Formula, Case, Method, Remark, Result
(CH3)3CNH2* → (CH3)3CNH* + H* on acac-precovered Mo(110) (2.3 acac/nm²), "1.75 nm² cell, acac: acetylacetonate", r2SCAN+rVV10//rev-vdW-DF2, "the same calculation in rev-vdW-DF2 missed its lab check on clean surfaces' barriers; the layer has a lower arrangement that the search missed; the barrier may be too high, as the path starts above the reactants' lowest state", activation energy from the adsorbed reactant 1.07 eV
reaction Ti(CH3)2Cp2* → Ti(CH2)(CH3)Cp2* + H* on Si-terminated C54-TiSi2(111) precovered with 3.9 N(CH3)2 per nm², slab cell with a surface area of 1.82 nm², r2SCAN+rVV10//rev-vdW-DF2, "the same calculation in rev-vdW-DF2 missed its lab check on clean surfaces' barriers; the barrier may be too high, as the path starts above the reactants' lowest state; the layer rearranges into a higher form than its reference, and a lower one may exist; the search may have missed a lower arrangement of the layer; only an estimate, as no saddle converged", "activation energy from the adsorbed reactant 2.14 eV; saddle-point energy with respect to the gaseous reactant 1.53 eV; change in apparent activation energy relative to the clean surface, both measured from the gas phase 1.76 eV"
Hf(NH2)(HF)F2* → Hf(NH2)F2* + HF* on Hf/N-terminated HfN(100), -, optB88-vdW//rev-vdW-DF2, the same calculation in rev-vdW-DF2 missed its lab check; freeing the products takes more than this barrier; a reactant or product has no intact minimum, activation energy from the adsorbed reactant 0.01 eV
reaction Ti(N(CH3)2)2Cl2* → Ti(N(CH3)2)2Cl* + Cl* on Al-terminated γ-TiAl(110) precovered with 17.5 Al per nm², slab cell with a surface area of 1.37 nm², optB88-vdW//rev-vdW-DF2, the same calculation in rev-vdW-DF2 missed its lab check on clean surfaces' barriers, "activation energy from the adsorbed reactant 0.23 eV; saddle-point energy with respect to the gaseous reactant -1.41 eV; change in apparent activation energy relative to the clean surface, both measured from the gas phase 0.43 eV"
the reaction Ir(acac)3* → Ir(CH3C(O)CC(CH3)O)(acac)2* + H* on Ir(111) precovered with 11.2 Al per nm², "1.61 nm² cell, acac: acetylacetonate", RPBE//rev-vdW-DF2, "the surface itself rearranges; the layer rearranges into a higher form than its reference, and a lower one may exist; the search may have missed a lower arrangement of the layer; the reactant is unbound in this method, so this means little", activation energy from the adsorbed reactant 1.42 eV
the reaction Rh(CH2CHCH2)3* → Rh(CH2CHCH2)2* + CH2CHCH2* on Rh(111) precovered with 10.2 O per nm², 1.57 nm² cell, optB88-vdW//rev-vdW-DF2, "the same calculation in rev-vdW-DF2 missed its lab check on clean surfaces' barriers; an adsorbed state may be short-lived; the path may rise further; only an estimate, as no saddle converged", activation energy from the adsorbed reactant 0.25 eV
reaction SiH2Cl2* → SiHCl2* + H* on Si-terminated NiSi2(111) precovered with 5.2 CH2CHCH2 per nm², slab cell with a surface area of 1.15 nm², RPBE//rev-vdW-DF2, "the surface itself rearranges; the layer has a lower arrangement that the search missed; the barrier may be too high, as the path starts above the reactants' lowest state; the layer rearranges into a higher form than its reference, and a lower one may exist; the search may have missed a lower arrangement of the layer; the reactant is unbound in this method, so this means little", activation energy from the adsorbed reactant 2.81 eV
the reaction CH2CH(CH2)O* → CH2CH(CH)O* + H* on Pt(111), -, optB88-vdW//rev-vdW-DF2, the same calculation in rev-vdW-DF2 missed its lab check, activation energy from the adsorbed reactant 1.16 eV
the reaction CH3NHCH2* → CH3NHCH* + H* on Co/Si-terminated CoSi2(110), -, rev-vdW-DF2, "this method missed its lab check; the barrier may be too low, as DFT didn't follow the whole path", activation energy from the adsorbed reactant 1.15 eV
reaction Co(tmeda)(CH3)Cl* → Co(tmeda)Cl* + CH3* on Co(0001), tmeda: tetramethylethylenediamine, RPBE//rev-vdW-DF2, "only an estimate, as no saddle converged", activation energy from the adsorbed reactant 0.88 eV
CH3* → CH2* + H* step on IrAl(110) with Al/Ir termination and a CH3 precoverage of 7.8 nm⁻², slab cell with a surface area of 1.02 nm², RPBE//rev-vdW-DF2, -, "activation energy from the adsorbed reactant 0.72 eV; reverse activation energy relative to the separately adsorbed products 0.93 eV; change in apparent activation energy relative to the clean surface, both measured from the gas phase 1.68 eV"
reaction Ru(tmm)(CO)3* → Ru(CO)3* + tmm* on Al-terminated RuAl(100) precovered with 3.1 CH3CH(CH2)CH3 per nm², "1.61 nm² cell, tmm: trimethylenemethane", optB88-vdW//rev-vdW-DF2, "the same calculation in rev-vdW-DF2 missed its lab check on clean surfaces' barriers; only an estimate, as no saddle converged", activation energy from the adsorbed reactant 2.89 eV; saddle-point energy with respect to the gaseous reactant 1.52 eV
hydrogen loss from adsorbed CH4 (CH4* → CH3* + H*) on the Mo/Si-terminated (110) slab of tetragonal MoSi2, -, optB88-vdW//rev-vdW-DF2, the same calculation in rev-vdW-DF2 missed its lab check, activation energy from the adsorbed reactant 0.97 eV; saddle-point energy with respect to the gaseous reactant 0.72 eV
"elementary step cyclo[CH(SiH3)CHCHCHCH]* → cyclo[CH(SiH2)CHCHCHCH]* + H* on Si-terminated HfSi (210), axes b < c < a", -, optB88-vdW//rev-vdW-DF2, the same calculation in rev-vdW-DF2 missed its lab check; the saddle has no imaginary mode on a rigid slab, activation energy from the adsorbed reactant 0.32 eV; saddle-point energy with respect to the gaseous reactant -1.56 eV
the reaction SiH2Cl2* → SiHCl2* + H* on Si-terminated IrSi(011) (axes b < a < c) precovered with 19.1 Ir per nm², 1.57 nm² cell, r2SCAN+rVV10//rev-vdW-DF2, the same calculation in rev-vdW-DF2 missed its lab check on clean surfaces' barriers; the surface itself rearranges; it may split as it lands; the saddle is mainly another motion than the bond's breaking, activation energy from the adsorbed reactant 0.07 eV
elementary step CO2* → CO* + O* on the O-precovered (17.0 per nm²) Si-terminated Mo3Si(110) surface, slab cell with a surface area of 1.35 nm², RPBE//rev-vdW-DF2, "the surface itself rearranges; the layer rearranges into a lower form than its reference; an adsorbed state may be short-lived; the layer has a lower arrangement that the search missed; counts from the reactant's rearranged layer; the top may be too high, as its layer is in a higher form than the reactant's; the search may have missed a lower arrangement of the layer; may include a further rebuilding of the surface", activation energy from the adsorbed reactant 2.25 eV
the reaction Si2Cl6* → SiCl2SiCl3* + Cl* on Ni-terminated δ-Ni2Si(100) (axes b < a < c) precovered with 3.8 Cl per nm², 1.05 nm² cell, rev-vdW-DF2, "this method missed its lab check on clean surfaces' barriers; the layer rearranges into a higher form than its reference, and a lower one may exist; DFT didn't follow the whole path", activation energy from the adsorbed reactant 0.55 eV
H transfer from adsorbed CH3CH2CH3 to the Ni/Si-terminated NiSi(010) surface (unit cell with b < a < c) to give CH3CHCH3* and H*, -, r2SCAN+rVV10//rev-vdW-DF2, the same calculation in rev-vdW-DF2 missed its lab check, activation energy from the adsorbed reactant 1.14 eV; saddle-point energy with respect to the gaseous reactant 0.78 eV
formation of CH3* and N* from adsorbed CH3N on (010)-oriented ScSi with Sc/Si surface termination (Miller indices for c < a < b), -, optB88-vdW//rev-vdW-DF2, the same calculation in rev-vdW-DF2 missed its lab check, activation energy from the adsorbed reactant 1.47 eV
the reaction Cu(hfac)(vtms)* → Cu(vtms)* + hfac* on Al-terminated θ-CuAl2(001) precovered with 1.6 hfac per nm², "1.83 nm² cell, hfac: hexafluoroacetylacetonate, vtms: vinyltrimethylsilane, SiC5H12", r2SCAN+rVV10//rev-vdW-DF2, "the same calculation in rev-vdW-DF2 missed its lab check on clean surfaces' barriers; the surface itself rearranges; the layer rearranges into a higher form than its reference, and a lower one may exist", activation energy from the adsorbed reactant 1.11 eV
reaction Pt(CH3)2(CO)2* → Pt(CH3)2(CO)* + CO* on Si-terminated PtSi(011) (axes b < a < c) precovered with 3.8 CH3 per nm², slab cell with a surface area of 1.58 nm², rev-vdW-DF2, this method missed its lab check on clean surfaces' barriers, "activation energy from the adsorbed reactant 0.22 eV; saddle-point energy with respect to the gaseous reactant -1.04 eV; change in apparent activation energy relative to the clean surface, both measured from the gas phase -0.21 eV"
reaction SiH2Cl2* → SiHCl2* + H* on Si-terminated TaSi2(10-12) precovered with 7.9 CH3O per nm², slab cell with a surface area of 1.53 nm², RPBE//rev-vdW-DF2, "the surface itself rearranges; the layer rearranges into a lower form than its reference; an adsorbed state may be short-lived; it may split as it lands; the layer has a lower arrangement that the search missed; counts from the reactant's rearranged layer; the top may be too high, as its layer is in a higher form than the reactant's; the search may have missed a lower arrangement of the layer; may include a further rebuilding of the surface; the barrier may be too low, as DFT didn't follow the whole path; the reactant is unbound in this method, so this means little", activation energy from the adsorbed reactant 2.10 eV
dissociation of Al(C2H5)3* into Al(C2H5)2* and C2H5* on the Al-terminated Al3Ti(110) slab precovered by CH3CH(CH3)O at 2.9 per nm², slab cell with a surface area of 1.4 nm², optB88-vdW//rev-vdW-DF2, the same calculation in rev-vdW-DF2 missed its lab check on clean surfaces' barriers; an adsorbed state may be short-lived; the layer rearranges into a lower form than its reference, activation energy from the adsorbed reactant 0.37 eV
reaction Al(hfac)(CH3)* → Al(hfac)* + CH3* on Al/Cu-terminated η2-CuAl(001) (axes b < c < a), hfac: hexafluoroacetylacetonate, optB88-vdW//rev-vdW-DF2, the same calculation in rev-vdW-DF2 missed its lab check, activation energy from the adsorbed reactant 1.28 eV
bond scission in SiH3CH3* to give CH3* and SiH3* on the CoSi(100) slab terminated by Co and Si and precovered with silicon at 13.7 atoms/nm², slab cell with a surface area of 1.17 nm², RPBE//rev-vdW-DF2, "the reactant is unbound in this method, so this means little", activation energy from the adsorbed reactant 2.02 eV
the reaction Mo(cyclo[CCHCHCHCH])* → Mo* + cyclo[CCHCHCHCH]* on Mo/N-terminated β-Mo2N(001), -, r2SCAN+rVV10//rev-vdW-DF2, the same calculation in rev-vdW-DF2 missed its lab check; DFT didn't follow the whole path, activation energy from the adsorbed reactant 1.66 eV
"1-dimethylamino-2-propoxide ligand loss from AlH2(dmap)* on Al-terminated NiAl(100), leaving AlH2* and dmap* on the surface", dmap: 1-dimethylamino-2-propoxide, RPBE//rev-vdW-DF2, "only an estimate, as no saddle converged", activation energy from the adsorbed reactant 1.60 eV; saddle-point energy with respect to the gaseous reactant -0.42 eV
the reaction N2* → 2 N* on Al-terminated D023-ZrAl3(110), -, RPBE//rev-vdW-DF2, -, activation energy from the adsorbed reactant 0.32 eV; saddle-point energy with respect to the gaseous reactant 0.39 eV
reaction RhCl(CO)2* → RhCl(CO)* + CO* on Al/Rh-terminated RhAl(110) precovered with 5.9 Cl per nm², slab cell with a surface area of 1.01 nm², optB88-vdW//rev-vdW-DF2, the same calculation in rev-vdW-DF2 missed its lab check on clean surfaces' barriers; an adsorbed state may be short-lived, activation energy from the adsorbed reactant 0.70 eV
decomposition of adsorbed Ru(PF3)5 to adsorbed Ru(PF3)4 and PF3 over the ruthenium (0001) surface with 1.9 preadsorbed PF3 per square nanometer, slab cell with a surface area of 1.59 nm², r2SCAN+rVV10//rev-vdW-DF2, the same calculation in rev-vdW-DF2 missed its lab check on clean surfaces' barriers; the saddle is mainly another motion than the bond's breaking; further bonds break past the saddle, activation energy from the adsorbed reactant 0.04 eV
splitting of chemisorbed AlClF into adsorbed AlCl and a fluorine adatom on Al-terminated Ni2Al3(10-11), -, rev-vdW-DF2, this method missed its lab check, activation energy from the adsorbed reactant 0.34 eV
reaction NH* → H* + N* on Al/Co-terminated CoAl(110) precovered with 14.3 Al per nm², slab cell with a surface area of 0.91 nm², r2SCAN+rVV10//rev-vdW-DF2, the same calculation in rev-vdW-DF2 missed its lab check on clean surfaces' barriers; the slab's lower magnetic state isn't used, "activation energy from the adsorbed reactant 1.80 eV; change in apparent activation energy relative to the clean surface, both measured from the gas phase -0.45 eV"